Within HSEsol+SOC, a (110)-oriented surface of RuPt$_2$Ni$_2$Al$_5$ (P4mm) (slab thickness = 8.5 Å) (remark: doubtful: it includes the strain energy of another functional's geometry) is found to have a surface energy of 1.8 J/m².
Within LDA, a (010)-oriented surface of Cu$_2$SnS$_3$ (Imm2) (slab thickness = 17.1 Å) (remark: doubtful: it includes the strain energy of another functional's geometry) is found to have a surface energy of 0.5 J/m².
A (100)-oriented surface of BaAg$_3$Sn (I4mm) (slab thickness = 9.9 Å) was studied in PET-MAD-S 1.6 (machine-learned potential), where its surface energy equals 0.7 J/m².
Within HSE06, the (001) surface of VAl12 (Im-3) (7.5 Å film) (remark: doubtful: it includes the strain energy of another functional's geometry) is found to have a surface energy of 1.1 J/m².
The (110) surface of B2 VRu (Pm-3m) (16.8 Å film) was studied in PET-OMat-S (machine-learned potential), where its surface energy equals 2.2 J/m².
The (100) surface of Ca3Cu2Al7 (C2/m) (13.5 Å film) was studied in MACE-MPA-0 (machine-learned potential), where its surface energy equals 0.9 J/m².
Within EAM (force field), a (001)-oriented surface of TaW$_3$Mo$_8$ (Immm) (slab thickness = 4.7 Å) is found to have a surface energy of 2.4 J/m².
A (0001)-oriented surface of ScPt$_2$Zn$_2$Ga$_2$ (R$\bar{3}$m) (slab thickness = 6.9 Å) was studied in LDA (VWN) (remark: doubtful: it includes the strain energy of another functional's geometry), where its surface energy equals 1.4 J/m².
A (110)-oriented surface of IrNi$_3$ (P4/mmm) (slab thickness = 5.5 Å) was studied in GGA-PBEsol, where its surface energy equals 2.8 J/m².
Within HSEsol, a (001)-oriented surface of ZrCoGe (Pnma) (slab thickness = 10.7 Å) (remark: doubtful: it includes the strain energy of another functional's geometry) is found to have a surface energy of 2.8 J/m².
A (010)-oriented surface of BaN$_6$ (P2$_1$/m) (slab thickness = 10.8 Å) was studied in LAK (remark: doubtful: it includes the strain energy of another functional's geometry), where its surface energy equals 0.4 J/m².
The (10-11) surface of KNbO3 (R-3) (9.1 Å film) was studied in MACE-MPA-0 (machine-learned potential), where its surface energy equals 0.3 J/m².